Computed values

Q: What does r²SCAN give for CaAu8Al4 (C2/m)?
A: The density of states within about 0.4 eV of the Fermi level is 0.300 states/eV per atom.

Task: estimate the PBEsol+DMFT result for C54 TiSi2 (Fddd).
Answer: largest lasting moment of a d shell in the paramagnet 0.043 μB and largest instantaneous moment of a d shell 1.638 μB

Q: What does HSE06 give for Ir8Co (I4/mmm)?
A: The density of states within about 0.2 eV of the Fermi level is 0.741 states/eV per atom.

Q: What does HSE06 give for a (10-10)-oriented surface of Mg4Au3As (R-3m) (film thickness 5.3 Å)?
A: The work function is 4.15 eV.

Task: estimate the PBEsol result for the (100) surface of InAu2Sb (Pmmn) (8.8 Å film).
Answer: density of states within about 0.2 eV of the Fermi level 0.334 states/eV per atom

Task: estimate the HSE06 result for the (100) surface of Cs2NiH4 (I4/mmm) (9.1 Å film).
Answer: theoretical band gap 2.57 eV

Q: What does r²SCAN give for a (010)-oriented surface of YAsSe (Pnma) (film thickness 9.6 Å)?
A: The surface energy is 1.27 J/m².

Q: What does r2SCAN+D3(BJ) give for Re substituting for V in α-V2O5 (Pmmn) (1 in 8)?
A: The net spin moment of the cell is 2 μB and the largest spin moment on one atom is 0.587 μB.